Compound; Space group; Case; Theory; Remark; Result
wurtzite AlN; P63mc; H on N's site, charge +2, no free-carrier scattering, 1e20 defects/cm³; r2SCAN + T-matrix and Boltzmann transport; "this method missed its lab check on dopants that give free carriers; the defect's scattering is probably a little low"; "mean phonon-defect scattering rate τ⁻¹ at a frequency of 2 THz 0.48 ns⁻¹; mean phonon-defect scattering rate τ⁻¹ at a frequency of 3 THz 3.3 ns⁻¹; mean phonon-defect scattering rate τ⁻¹ at a frequency of 4 THz 65 ns⁻¹; mean phonon-defect scattering rate τ⁻¹ at a frequency of 6 THz 160 ns⁻¹; mean phonon-defect scattering rate τ⁻¹ at a frequency of 8 THz 130 ns⁻¹; mean phonon-defect scattering rate τ⁻¹ at a frequency of 12 THz 120 ns⁻¹"
alpha-aluminum oxide; -; Ni interstitial, charge state +2, 2 unpaired electrons, free-carrier scattering neglected, defect concentration 1 × 10²⁰ cm⁻³; HSE06 (partly with r2SCAN force constants) + T-matrix and Boltzmann transport; "the same calculation in r2SCAN missed its lab check on dopants that give free carriers; the defect's scattering is probably a little low; leaves out scattering by the defect's spin or reorientation"; "mean phonon-defect scattering rate τ⁻¹ at a frequency of 2 THz 1.2 ns⁻¹; mean phonon-defect scattering rate τ⁻¹ at a frequency of 3 THz 6.5 ns⁻¹; mean phonon-defect scattering rate τ⁻¹ at a frequency of 4 THz 23 ns⁻¹; mean phonon-defect scattering rate τ⁻¹ at a frequency of 6 THz 240 ns⁻¹; mean phonon-defect scattering rate τ⁻¹ at a frequency of 8 THz 190 ns⁻¹; mean phonon-defect scattering rate τ⁻¹ at a frequency of 12 THz 190 ns⁻¹"
bixbyite indium(III) oxide; Ia-3, #206; substitutional Li impurity at the In site, 1 × 10²⁰ cm⁻³ defects in the -2 charge state on C2 indium sites, excluding phonon scattering by free carriers; HSE06 (partly with r2SCAN force constants) + T-matrix and Boltzmann transport; "the same calculation in r2SCAN missed its lab check on dopants that give free carriers; the defect's scattering is probably a little low; the change in the bonds probably reaches beyond the atoms calculated; rough, as an atom is too loosely held to be harmonic"; "mean phonon-defect scattering rate τ⁻¹ at a frequency of 0.5 THz 0.16 ns⁻¹; mean phonon-defect scattering rate τ⁻¹ at a frequency of 1 THz 2.7 ns⁻¹; mean phonon-defect scattering rate τ⁻¹ at a frequency of 1.5 THz 16 ns⁻¹; mean phonon-defect scattering rate τ⁻¹ at a frequency of 2 THz 51 ns⁻¹; mean phonon-defect scattering rate τ⁻¹ at a frequency of 3 THz 62 ns⁻¹; mean phonon-defect scattering rate τ⁻¹ at a frequency of 4 THz 89 ns⁻¹"
cubic MgO (magnesia); Fm-3m, #225; substitutional Zr impurity at the Mg site, +2 charge state, 1 × 10²⁰ defects per cm³, excluding phonon scattering by free carriers; HSE06 (partly with r2SCAN force constants) + T-matrix and Boltzmann transport; "the same calculation in r2SCAN missed its lab check on dopants that give free carriers; the defect's scattering is probably a little low"; "mean phonon-defect scattering rate τ⁻¹ at a frequency of 2 THz 0.69 ns⁻¹; mean phonon-defect scattering rate τ⁻¹ at a frequency of 3 THz 4.4 ns⁻¹; mean phonon-defect scattering rate τ⁻¹ at a frequency of 4 THz 28 ns⁻¹; mean phonon-defect scattering rate τ⁻¹ at a frequency of 6 THz 180 ns⁻¹; mean phonon-defect scattering rate τ⁻¹ at a frequency of 8 THz 110 ns⁻¹; mean phonon-defect scattering rate τ⁻¹ at a frequency of 12 THz 200 ns⁻¹"
zinc blende GeSi; -; H interstitial, ordered host, 1×10²⁰ defects per cm³ in charge state +1, excluding free-carrier scattering; r2SCAN + T-matrix and Boltzmann transport; "this method missed its lab check on dopants that give free carriers; the real, disordered material conducts heat much less well; rough, as an atom is too loosely held to be harmonic"; "mean phonon-defect scattering rate τ⁻¹ at a frequency of 0.5 THz 0.0019 ns⁻¹; mean phonon-defect scattering rate τ⁻¹ at a frequency of 1 THz 0.032 ns⁻¹; mean phonon-defect scattering rate τ⁻¹ at a frequency of 1.5 THz 0.23 ns⁻¹; mean phonon-defect scattering rate τ⁻¹ at a frequency of 2 THz 4.0 ns⁻¹; mean phonon-defect scattering rate τ⁻¹ at a frequency of 3 THz 45 ns⁻¹; mean phonon-defect scattering rate τ⁻¹ at a frequency of 4 THz 16 ns⁻¹"
diamond cubic silicon; -; Pt interstitial, defect conc. 1E20/cm³, charge 0; HSE06 (partly with r2SCAN force constants) + T-matrix and Boltzmann transport; "the same calculation in r2SCAN missed its lab check; from a small supercell, whose images affect the defect strongly; rough, as an atom is too loosely held to be harmonic"; "mean phonon-defect scattering rate τ⁻¹ at a frequency of 1 THz 1.5 ns⁻¹; mean phonon-defect scattering rate τ⁻¹ at a frequency of 1.5 THz 23 ns⁻¹; mean phonon-defect scattering rate τ⁻¹ at a frequency of 2 THz 620 ns⁻¹; mean phonon-defect scattering rate τ⁻¹ at a frequency of 3 THz 51 ns⁻¹; mean phonon-defect scattering rate τ⁻¹ at a frequency of 4 THz 100 ns⁻¹; mean phonon-defect scattering rate τ⁻¹ at a frequency of 6 THz 130 ns⁻¹"
monoclinic hafnia; P21/c, #14; vacancy on the O sublattice, neutral defects on four-coordinate oxygen sites, 1 × 10^20 per cm³; PBEsol (partly with r2SCAN force constants) + T-matrix and Boltzmann transport; "the same calculation in r2SCAN missed its lab check; the host's anharmonic force constants fit less well than usual; a lower structure may have been missed; this charge state may not be the stable one"; "mean phonon-defect scattering rate τ⁻¹ at a frequency of 1.5 THz 0.87 ns⁻¹; mean phonon-defect scattering rate τ⁻¹ at a frequency of 2 THz 3.2 ns⁻¹; mean phonon-defect scattering rate τ⁻¹ at a frequency of 3 THz 15 ns⁻¹; mean phonon-defect scattering rate τ⁻¹ at a frequency of 4 THz 21 ns⁻¹; mean phonon-defect scattering rate τ⁻¹ at a frequency of 6 THz 19 ns⁻¹; mean phonon-defect scattering rate τ⁻¹ at a frequency of 8 THz 17 ns⁻¹"
rhombohedral ZnInGaO4 (indium gallium zinc oxide); R3m, #160; substitutional Li impurity at the Ga site, ordered host, 1×10²⁰ defects per cm³ in charge state -2, excluding free-carrier scattering; PBEsol (partly with r2SCAN force constants) + T-matrix and Boltzmann transport; "the same calculation in r2SCAN missed its lab check on dopants that give free carriers; the defect's scattering is probably a little low; the real, disordered material conducts heat much less well"; "mean phonon-defect scattering rate τ⁻¹ at a frequency of 0.5 THz 0.047 ns⁻¹; mean phonon-defect scattering rate τ⁻¹ at a frequency of 1 THz 0.73 ns⁻¹; mean phonon-defect scattering rate τ⁻¹ at a frequency of 1.5 THz 3.8 ns⁻¹; mean phonon-defect scattering rate τ⁻¹ at a frequency of 2 THz 37 ns⁻¹; mean phonon-defect scattering rate τ⁻¹ at a frequency of 3 THz 20 ns⁻¹; mean phonon-defect scattering rate τ⁻¹ at a frequency of 4 THz 46 ns⁻¹"
diamond-cubic germanium; -; substitutional Ga, -1 charge state, 1 × 10²⁰ defects per cm³, excluding phonon scattering by free carriers; r2SCAN + T-matrix and Boltzmann transport; this method missed its lab check on dopants that give free carriers; "mean phonon-defect scattering rate τ⁻¹ at a frequency of 0.5 THz 0.0029 ns⁻¹; mean phonon-defect scattering rate τ⁻¹ at a frequency of 1 THz 0.050 ns⁻¹; mean phonon-defect scattering rate τ⁻¹ at a frequency of 1.5 THz 0.34 ns⁻¹; mean phonon-defect scattering rate τ⁻¹ at a frequency of 2 THz 4.4 ns⁻¹; mean phonon-defect scattering rate τ⁻¹ at a frequency of 3 THz 7.0 ns⁻¹; mean phonon-defect scattering rate τ⁻¹ at a frequency of 4 THz 1.9 ns⁻¹"
β-silicon nitride; P63/m, #176; substitutional Er impurity at the Si site, -1 charge state, 1 × 10²⁰ defects per cm³, excluding phonon scattering by free carriers; r2SCAN + T-matrix and Boltzmann transport; "this method missed its lab check on dopants that give free carriers; the defect's scattering is probably a little low; this method makes the pure crystal's conductivity far too high"; "mean phonon-defect scattering rate τ⁻¹ at a frequency of 2 THz 61 ns⁻¹; mean phonon-defect scattering rate τ⁻¹ at a frequency of 3 THz 550 ns⁻¹; mean phonon-defect scattering rate τ⁻¹ at a frequency of 4 THz 230 ns⁻¹; mean phonon-defect scattering rate τ⁻¹ at a frequency of 6 THz 180 ns⁻¹; mean phonon-defect scattering rate τ⁻¹ at a frequency of 8 THz 190 ns⁻¹; mean phonon-defect scattering rate τ⁻¹ at a frequency of 12 THz 160 ns⁻¹"
monoclinic zirconium dioxide; -; substitutional F impurity at the O site, threefold-coordinated O site, +1 charge state, free-carrier scattering neglected, defect concentration 1×10²⁰ cm⁻³; r2SCAN + T-matrix and Boltzmann transport; "this method missed its lab check on dopants that give free carriers; the defect's scattering is probably a little low; the host's anharmonic force constants fit less well than usual"; "mean phonon-defect scattering rate τ⁻¹ at a frequency of 1.5 THz 0.20 ns⁻¹; mean phonon-defect scattering rate τ⁻¹ at a frequency of 2 THz 0.61 ns⁻¹; mean phonon-defect scattering rate τ⁻¹ at a frequency of 3 THz 5.1 ns⁻¹; mean phonon-defect scattering rate τ⁻¹ at a frequency of 4 THz 22 ns⁻¹; mean phonon-defect scattering rate τ⁻¹ at a frequency of 6 THz 48 ns⁻¹; mean phonon-defect scattering rate τ⁻¹ at a frequency of 8 THz 47 ns⁻¹"
β-gallium(III) oxide; C2/m, #12; substitutional N impurity at the O site, 3-fold O site (bonded to 2 tetrahedral Ga), q = +1, off-site N, without phonon–carrier scattering, defect density 1e20 cm⁻³; r2SCAN + T-matrix and Boltzmann transport; "this method missed its lab check on dopants that give free carriers; the defect's scattering is probably a little low; the longest shear waves are probably too slow"; mean phonon-defect scattering rate τ⁻¹ at a frequency of 1 THz 0.18 ns⁻¹
C; Fd-3m; interstitial Zn, neutral, 1e20 defects/cm³; PBEsol (partly with r2SCAN force constants) + T-matrix and Boltzmann transport; "the same calculation in r2SCAN missed its lab check; from a small supercell, whose images affect the defect strongly"; "mean phonon-defect scattering rate τ⁻¹ at a frequency of 4 THz 3.5 ns⁻¹; mean phonon-defect scattering rate τ⁻¹ at a frequency of 6 THz 110 ns⁻¹; mean phonon-defect scattering rate τ⁻¹ at a frequency of 8 THz 410 ns⁻¹; mean phonon-defect scattering rate τ⁻¹ at a frequency of 12 THz 200 ns⁻¹; mean phonon-defect scattering rate τ⁻¹ at a frequency of 16 THz 190 ns⁻¹; mean phonon-defect scattering rate τ⁻¹ at a frequency of 24 THz 150 ns⁻¹"
zinc blende silicon carbide; -; substitutional Pb impurity at the Si site, defect conc. 1E20/cm³, charge 0; HSE06 (partly with r2SCAN force constants) + T-matrix and Boltzmann transport; "the same calculation in r2SCAN missed its lab check; from a small supercell, whose images affect the defect strongly"; "mean phonon-defect scattering rate τ⁻¹ at a frequency of 2 THz 6.3 ns⁻¹; mean phonon-defect scattering rate τ⁻¹ at a frequency of 3 THz 280 ns⁻¹; mean phonon-defect scattering rate τ⁻¹ at a frequency of 4 THz 390 ns⁻¹; mean phonon-defect scattering rate τ⁻¹ at a frequency of 6 THz 67 ns⁻¹; mean phonon-defect scattering rate τ⁻¹ at a frequency of 8 THz 62 ns⁻¹; mean phonon-defect scattering rate τ⁻¹ at a frequency of 12 THz 68 ns⁻¹"
zinc-blende AlAs; F-43m; Ti on Al's site, charge +1, no free-carrier scattering, 1e20 defects/cm³; PBEsol (partly with r2SCAN force constants) + T-matrix and Boltzmann transport; "the same calculation in r2SCAN missed its lab check on dopants that give free carriers; the defect's scattering is probably a little low"; "mean phonon-defect scattering rate τ⁻¹ at a frequency of 0.5 THz 0.051 ns⁻¹; mean phonon-defect scattering rate τ⁻¹ at a frequency of 1 THz 1.0 ns⁻¹; mean phonon-defect scattering rate τ⁻¹ at a frequency of 1.5 THz 7.0 ns⁻¹; mean phonon-defect scattering rate τ⁻¹ at a frequency of 2 THz 48 ns⁻¹; mean phonon-defect scattering rate τ⁻¹ at a frequency of 3 THz 58 ns⁻¹; mean phonon-defect scattering rate τ⁻¹ at a frequency of 4 THz 50 ns⁻¹"
zinc blende gallium(III) arsenide; F-43m, #216; Mo interstitial, defect conc. 1E20/cm³, charge 0; PBEsol (partly with r2SCAN force constants) + T-matrix and Boltzmann transport; "the same calculation in r2SCAN missed its lab check; from a small supercell, whose images affect the defect strongly; the force constants are rough"; "mean phonon-defect scattering rate τ⁻¹ at a frequency of 0.5 THz 0.080 ns⁻¹; mean phonon-defect scattering rate τ⁻¹ at a frequency of 1 THz 2.4 ns⁻¹; mean phonon-defect scattering rate τ⁻¹ at a frequency of 1.5 THz 130 ns⁻¹; mean phonon-defect scattering rate τ⁻¹ at a frequency of 2 THz 110 ns⁻¹; mean phonon-defect scattering rate τ⁻¹ at a frequency of 3 THz 89 ns⁻¹; mean phonon-defect scattering rate τ⁻¹ at a frequency of 4 THz 66 ns⁻¹"
wurtzite GaN; P63mc; Cu on Ga's site, charge -1, 1 unpaired electron, no free-carrier scattering, 1e20 defects/cm³; HSE06 (partly with r2SCAN force constants) + T-matrix and Boltzmann transport; "the same calculation in r2SCAN missed its lab check on dopants that give free carriers; the defect's scattering is probably a little low; leaves out scattering by the defect's spin or reorientation"; "mean phonon-defect scattering rate τ⁻¹ at a frequency of 1 THz 1.8 ns⁻¹; mean phonon-defect scattering rate τ⁻¹ at a frequency of 1.5 THz 12 ns⁻¹; mean phonon-defect scattering rate τ⁻¹ at a frequency of 2 THz 59 ns⁻¹; mean phonon-defect scattering rate τ⁻¹ at a frequency of 3 THz 140 ns⁻¹; mean phonon-defect scattering rate τ⁻¹ at a frequency of 4 THz 99 ns⁻¹; mean phonon-defect scattering rate τ⁻¹ at a frequency of 6 THz 43 ns⁻¹"
zinc-blende AlP; F-43m; Zr on Al's site, charge +1, no free-carrier scattering, 1e20 defects/cm³; PBEsol (partly with r2SCAN force constants) + T-matrix and Boltzmann transport; "the same calculation in r2SCAN missed its lab check on dopants that give free carriers; the defect's scattering is probably a little low; from a small supercell, whose images affect the defect strongly"; "mean phonon-defect scattering rate τ⁻¹ at a frequency of 1 THz 0.79 ns⁻¹; mean phonon-defect scattering rate τ⁻¹ at a frequency of 1.5 THz 7.3 ns⁻¹; mean phonon-defect scattering rate τ⁻¹ at a frequency of 2 THz 120 ns⁻¹; mean phonon-defect scattering rate τ⁻¹ at a frequency of 3 THz 120 ns⁻¹; mean phonon-defect scattering rate τ⁻¹ at a frequency of 4 THz 91 ns⁻¹; mean phonon-defect scattering rate τ⁻¹ at a frequency of 6 THz 60 ns⁻¹"
rutile stannic oxide; -; Fe interstitial, charge state +3, 5 unpaired electrons, free-carrier scattering neglected, defect concentration 1 × 10²⁰ cm⁻³; r2SCAN + T-matrix and Boltzmann transport; "this method missed its lab check on dopants that give free carriers; the defect's scattering is probably a little low; leaves out scattering by the defect's spin or reorientation"; "mean phonon-defect scattering rate τ⁻¹ at a frequency of 1.5 THz 6.1 ns⁻¹; mean phonon-defect scattering rate τ⁻¹ at a frequency of 2 THz 28 ns⁻¹; mean phonon-defect scattering rate τ⁻¹ at a frequency of 3 THz 120 ns⁻¹; mean phonon-defect scattering rate τ⁻¹ at a frequency of 4 THz 130 ns⁻¹; mean phonon-defect scattering rate τ⁻¹ at a frequency of 6 THz 160 ns⁻¹; mean phonon-defect scattering rate τ⁻¹ at a frequency of 8 THz 160 ns⁻¹"
zincite (zinc(II) oxide); -; substitutional Mg impurity at the Zn site, defect conc. 1E20/cm³, charge 0; HSE06 (partly with r2SCAN force constants) + T-matrix and Boltzmann transport; "the same calculation in r2SCAN missed its lab check; the longest shear waves are probably too slow"; "mean phonon-defect scattering rate τ⁻¹ at a frequency of 0.5 THz 0.0054 ns⁻¹; mean phonon-defect scattering rate τ⁻¹ at a frequency of 1 THz 0.076 ns⁻¹"
zinc-blende InP; F-43m; F on P's site, charge +2, F relaxed off the site, no free-carrier scattering, 1e20 defects/cm³; PBEsol (partly with r2SCAN force constants) + T-matrix and Boltzmann transport; "the same calculation in r2SCAN missed its lab check on dopants that give free carriers; the defect's scattering is probably a little low; rough, as an atom is too loosely held to be harmonic"; "mean phonon-defect scattering rate τ⁻¹ at a frequency of 0.5 THz 1.2 ns⁻¹; mean phonon-defect scattering rate τ⁻¹ at a frequency of 1 THz 130 ns⁻¹; mean phonon-defect scattering rate τ⁻¹ at a frequency of 1.5 THz 70 ns⁻¹; mean phonon-defect scattering rate τ⁻¹ at a frequency of 2 THz 68 ns⁻¹; mean phonon-defect scattering rate τ⁻¹ at a frequency of 3 THz 95 ns⁻¹"
wurtzite beryllia; -; vacancy on the Be sublattice, -2 charge state, 1 × 10²⁰ defects per cm³, excluding phonon scattering by free carriers; PBEsol (partly with r2SCAN force constants) + T-matrix and Boltzmann transport; "the same calculation in r2SCAN missed its lab check on dopants that give free carriers; the defect's scattering is probably a little low; a lower structure may have been missed; this charge state may not be the stable one"; "mean phonon-defect scattering rate τ⁻¹ at a frequency of 3 THz 1.1 ns⁻¹; mean phonon-defect scattering rate τ⁻¹ at a frequency of 4 THz 3.5 ns⁻¹; mean phonon-defect scattering rate τ⁻¹ at a frequency of 6 THz 22 ns⁻¹; mean phonon-defect scattering rate τ⁻¹ at a frequency of 8 THz 110 ns⁻¹; mean phonon-defect scattering rate τ⁻¹ at a frequency of 12 THz 110 ns⁻¹; mean phonon-defect scattering rate τ⁻¹ at a frequency of 16 THz 120 ns⁻¹"
cubic BN (boron nitride); F-43m, #216; substitutional Mo impurity at the B site, charge state +1, 2 unpaired electrons, free-carrier scattering neglected, defect concentration 1 × 10²⁰ cm⁻³; PBEsol (partly with r2SCAN force constants) + T-matrix and Boltzmann transport; "the same calculation in r2SCAN missed its lab check on dopants that give free carriers; the defect's scattering is probably a little low; leaves out scattering by the defect's spin or reorientation; from a small supercell, whose images affect the defect strongly"; "mean phonon-defect scattering rate τ⁻¹ at a frequency of 3 THz 8.3 ns⁻¹; mean phonon-defect scattering rate τ⁻¹ at a frequency of 4 THz 750 ns⁻¹; mean phonon-defect scattering rate τ⁻¹ at a frequency of 6 THz 55 ns⁻¹; mean phonon-defect scattering rate τ⁻¹ at a frequency of 8 THz 43 ns⁻¹; mean phonon-defect scattering rate τ⁻¹ at a frequency of 12 THz 78 ns⁻¹; mean phonon-defect scattering rate τ⁻¹ at a frequency of 16 THz 110 ns⁻¹"
c-boron arsenide; -; substitutional Ge impurity at the As site, -1 charge state, 1 × 10²⁰ defects per cm³, excluding phonon scattering by free carriers; HSE06 (partly with r2SCAN force constants) + T-matrix and Boltzmann transport; "the same calculation in r2SCAN missed its lab check on dopants that give free carriers; the change in the bonds probably reaches beyond the atoms calculated"; "mean phonon-defect scattering rate τ⁻¹ at a frequency of 1.5 THz 0.0036 ns⁻¹; mean phonon-defect scattering rate τ⁻¹ at a frequency of 2 THz 0.011 ns⁻¹; mean phonon-defect scattering rate τ⁻¹ at a frequency of 3 THz 0.067 ns⁻¹; mean phonon-defect scattering rate τ⁻¹ at a frequency of 4 THz 0.71 ns⁻¹; mean phonon-defect scattering rate τ⁻¹ at a frequency of 6 THz 4.6 ns⁻¹; mean phonon-defect scattering rate τ⁻¹ at a frequency of 8 THz 3.2 ns⁻¹"
zinc blende gallium(III) phosphide; F-43m, #216; substitutional O impurity at the P site, -1 charge state, 1 × 10²⁰ defects per cm³, excluding phonon scattering by free carriers; r2SCAN + T-matrix and Boltzmann transport; "this method missed its lab check on dopants that give free carriers; the defect's scattering is probably a little low"; "mean phonon-defect scattering rate τ⁻¹ at a frequency of 0.5 THz 0.036 ns⁻¹; mean phonon-defect scattering rate τ⁻¹ at a frequency of 1 THz 0.65 ns⁻¹; mean phonon-defect scattering rate τ⁻¹ at a frequency of 1.5 THz 4.7 ns⁻¹; mean phonon-defect scattering rate τ⁻¹ at a frequency of 2 THz 31 ns⁻¹; mean phonon-defect scattering rate τ⁻¹ at a frequency of 3 THz 86 ns⁻¹"